Calculations on Ga2In2Se3Te (R3m, rhombohedral) with r²SCAN+rVV10+SOC yield a formation enthalpy of -0.58 eV per atom.
With r2SCAN, we obtain for NaRbTeCl6 (P312, trigonal) a formation enthalpy of -1.39 eV per atom.
With PET-MAD-S 1.6 (machine-learned potential), we obtain for HgK2Se (Fm-3m, cubic) a formation enthalpy of -0.91 eV per atom.
Calculations on K5Li3O4 (P-43m) with r²SCAN+D3(BJ) (remark: doubtful: it includes the strain energy of another functional's geometry) yield a formation enthalpy of -1.19 eV per atom.
With LDA, we obtain for KHI2 (I4/mcm) (remark: doubtful: it includes the strain energy of another functional's geometry) a formation enthalpy of -1.03 eV per atom.
Calculations on L12 Ni3Ti (Pm-3m, cubic) with r2SCAN yield a formation enthalpy of -0.45 eV per atom. When Ni3Ti (P63/mmc) is measured, the formation enthalpy is -140.3 kJ/mol.
With PBEsol, we obtain for CsK3Cu3Ag (Pmm2) a formation enthalpy of 0.35 eV per atom.
With PBEsol, we obtain for TaLuS4 (C2/c, monoclinic) a formation enthalpy of -1.35 eV per atom.
Calculations on VTa4C2N3 (P3m1, trigonal) with r2SCAN yield a formation enthalpy of -0.91 eV per atom.
Calculations on BiPbPtO6 (P312, trigonal) with r²SCAN+rVV10 yield a formation enthalpy of -0.91 eV per atom.
Calculations on RuLaNAs (P4/nmm, tetragonal) with PET-OMat-S (machine-learned potential) yield a formation enthalpy of -0.86 eV per atom.
Calculations on HfSn2S2Se4 (P3m1) with HSE06 (remark: doubtful: it includes the strain energy of another functional's geometry) yield a formation enthalpy of -0.77 eV per atom.
Calculations on orthorhombic perovskite InYO3 with r²SCAN+D3(BJ)-ATM yield a formation enthalpy of -2.87 eV per atom.
Calculations on Al2CuTi (R3m, rhombohedral) with HSE06 yield a formation enthalpy of -0.21 eV per atom.
With TM, we obtain for Sr3OTe2 (P-3m1, trigonal) a formation enthalpy of -1.92 eV per atom.
With PBEsol, we obtain for NiWSi2 (Cm, monoclinic) a formation enthalpy of -0.26 eV per atom.
With PBEsol, we obtain for Pb3Ge3Si2 (Pmm2, orthorhombic) a formation enthalpy of 0.30 eV per atom.
With r2SCAN, we obtain for Ti3SnC2Ge2 (Pmm2, orthorhombic) (remark: doubtful: it relaxed to a cell whose proportions differ from the given one's by over 8%) a formation enthalpy of 0.10 eV per atom.
With r²SCAN+SOC, we obtain for Ga2Al2P3As (P3m1, trigonal) (remark: doubtful: it includes the strain energy of another functional's geometry) a formation enthalpy of -0.59 eV per atom.
With HSE06, we obtain for CdRbP (P63/mmc, hexagonal) a formation enthalpy of -0.37 eV per atom.
With SCAN, we obtain for ordered SnSe0.5S1.5 (R-3m, rhombohedral) (remark: doubtful: it includes the strain energy of another functional's geometry) a formation enthalpy of -0.44 eV per atom.
Calculations on CdYZn4 (P6/mmm) with PBEsol yield a formation enthalpy of -0.26 eV per atom.
With PBEsol, we obtain for Ba2LiNTe (P4/mmm, tetragonal) a formation enthalpy of -0.97 eV per atom.
Calculations on MgHf2B6 (P6/mmm) with r²SCAN+SOC yield a formation enthalpy of -0.75 eV per atom.
With HSE06, we obtain for CuAg3Cl4 (I-42m, tetragonal) a formation enthalpy of -0.62 eV per atom.
With MACE-MPA-0 (machine-learned potential), we obtain for CdLuCsBr6 (P312, trigonal) a formation enthalpy of -1.72 eV per atom.
With LDA, we obtain for CuSr2 (I4/mmm, tetragonal) a formation enthalpy of 0.04 eV per atom.
With optB88-vdW, we obtain for ZrGeO4 (I41/amd, tetragonal) a formation enthalpy of -2.74 eV per atom.
Calculations on AlIn3PSb3 (R3m, rhombohedral) with HSE06 yield a formation enthalpy of -0.25 eV per atom.
Calculations on Heusler GaNi2Ta with PBEsol yield a formation enthalpy of -0.39 eV per atom.
With HSE06, we obtain for ZrHfSi4C6 (Cm, monoclinic) a formation enthalpy of -0.11 eV per atom.
Calculations on Mg3Zn3S2Se4 (Cm) with vdW-DF2 yield a formation enthalpy of -1.17 eV per atom.